Calculated properties

Q: What does DFT-r2SCAN give for ordered Sr<sub>0.5</sub>Ca<sub>0.5</sub>Zn (No. 160)?
A: The d<sub>NN</sub>(Zn–Zn) is 2.56 Å, the shortest Ca–Zn distance is 3.12 Å and the shortest Sr–Zn distance is 3.32 Å.

Q: What does DFT-r2SCAN give for Bi<sub>2</sub>LaLi<sub>3</sub>S<sub>6</sub> (No. 12)?
A: The electric field gradient V<sub>zz</sub> at La is 1.64 ×10²¹ V/m², the EFG asymmetry (La) is 0.00, the modulus of the lanthanum nuclear quadrupole coupling e²Qq/h is 8.18 MHz, the highest nuclear quadrupole resonance frequency of lanthanum is 1.75 MHz, the electric field gradient V<sub>zz</sub> at Bi is 2.12 ×10²¹ V/m² and the EFG asymmetry (Bi) is 0.41.

Q: What does DFT-r2SCAN give for CsPb<sub>2</sub>Pd (No. 63)?
A: The volume per atom is 33.2 Å³/atom.

Q: What does DFT-r2SCAN give for AlAu<sub>3</sub>Ba<sub>2</sub>Ge<sub>4</sub> (No. 115)?
A: The electric field gradient V<sub>zz</sub> at Ba is 4.61 ×10²¹ V/m², the EFG asymmetry (Ba) is 0.55, the modulus of the barium nuclear quadrupole coupling e²Qq/h is 26.3 MHz, the highest nuclear quadrupole resonance frequency of barium is 13.8 MHz, the electric field gradient V<sub>zz</sub> at Al is -1.59 ×10²¹ V/m² and the EFG asymmetry (Al) is 0.00.

Task: estimate the DFT-r2SCAN result for La<sub>2</sub>P<sub>3</sub>Pt<sub>7</sub>Sc (No. 119).
Answer: shear elastic modulus 60.0 GPa, Young's modulus (Y) 161 GPa, ν 0.34, calculated density 12.7 g cm⁻³, inverse volume compressibility 167 GPa and elastic anisotropy (universal index) 0.35

Task: estimate the r2SCAN+rVV10 result for C<sub>8</sub>H<sub>12</sub>N<sub>6</sub>O<sub>3</sub> (No. 2).
Answer: E<sub>f</sub> -0.32 eV per atom

Q: What does r2SCAN+U give for Ag<sub>3</sub>Br<sub>12</sub>NpRb<sub>4</sub> (No. 229)?
A: The magnitude of the spin contribution to the neptunium magnetic moment in the presence of SOC is 2.86 Bohr magnetons.

Task: estimate the DFT-r2SCAN result for La<sub>6</sub>N<sub>5</sub>O (No. 12).
Answer: ρ × λ (worst axis) 34.1 ×10⁻¹⁶ Ω m²